Calculated properties

## gaseous Al(CH3)I2, 10 Pa in 100 Pa N2
unimolecular rate theory on PBE0-D3(BJ) results
remark: the same calculation in ωB97M-V missed its lab check on main-group rates
lg(k_upper / s⁻¹) at 100 °C, one-step unimolecular decomposition, sum over channels: -27.0